Calculations on oxygen vacancy in 2:1:2 amorphous In-Ga-Zn oxide (In:Ga:Zn cation ratio) (Fermi level at the conduction band minimum, against ½O2) with hybrid DFT (HSE06) (remark: a learned potential made the glass; not checked against measurements) yield an inter-sample standard deviation of the defect formation energy at its most stable site, charge +2 of 0.20 eV.